AB-type thermal ALD process (A = TiI₄, B = SiH₃Cl) for TiSi₂ on Si-terminated TiSi₂(111) in the C54 structure, doses: 10 Pa for 2 s then 100 Pa for 10 s, with 5 s purges; a mean-field microkinetic model on optB88-vdW//rev-vdW-DF2 (worse than guessing on published processes) (remark: this model missed its lab check; some by-products' volatility is assumed; saturation is unsure, as dense layers rebuild the surface; self-limited growth); net Si gain per ALD cycle at a substrate temperature of 300 °C: 4.9 atoms/nm²; net Ti gain per ALD cycle at a substrate temperature of 300 °C: 2.5 atoms/nm²; net Si gain per ALD cycle at a substrate temperature of 400 °C: 5.0 atoms/nm²; net Ti gain per ALD cycle at a substrate temperature of 400 °C: 2.5 atoms/nm²
three-step thermal ALD of WSi₂ with WO₂Cl₂, SiCl₄ and H₂ pulses, in that order, on Si-terminated tetragonal WSi₂(112), doses: 10 Pa for 2 s then 100 Pa for 10 s then 100 Pa for 10 s, with 5 s purges; a mean-field microkinetic model on RPBE//rev-vdW-DF2 (worse than guessing on published processes) (remark: this model missed its lab check; some by-products' volatility is assumed; saturation is unsure, as dense layers rebuild the surface; no growth of WSi2, with solid SiO2 favoured; that may be false, as this functional puts deposition too far uphill); net Si gain per ALD cycle at a substrate temperature of 200 °C: 0.00 atoms/nm²; net W gain per ALD cycle at a substrate temperature of 200 °C: 0.00 atoms/nm²; net Si gain per ALD cycle at a substrate temperature of 300 °C: 0.00 atoms/nm²; net W gain per ALD cycle at a substrate temperature of 300 °C: 0.00 atoms/nm²
thermal ALD of TaSi2 on Si-terminated TaSi2(10-12) from TaCp(CO)4, then SiHCl3, then H2, doses: 10 Pa for 2 s then 100 Pa for 10 s then 100 Pa for 10 s, with 5 s purges; a mean-field microkinetic model on rev-vdW-DF2 (worse than guessing on published processes) (remark: this model missed its lab check; the model has no sink for the precursor's carbon, so any that stays limits growth; saturation is unsure, as dense layers rebuild the surface; no growth of TaSi2, with solid TaC favoured; that may be false, as this functional puts deposition too far uphill; not yet steady); net Si gain per ALD cycle at a substrate temperature of 100 °C: -0.014 atoms/nm²; net Ta gain per ALD cycle at a substrate temperature of 100 °C: 0.00 atoms/nm²; net Si gain per ALD cycle at a substrate temperature of 200 °C: -0.088 atoms/nm²; net Ta gain per ALD cycle at a substrate temperature of 200 °C: 0.00 atoms/nm²